Compound & Space group & Theory & Remark & Formation energy [eV/atom] \\
\hline
CdI$_4$V & C2/m & LDA & doubtful: it includes the strain energy of another functional's geometry & -0.85 \\
Ca$_3$Cu$_3$Ga$_6$Si$_2$Sn & C2 & PET-OMAD-S (machine-learned potential) & - & -0.37 \\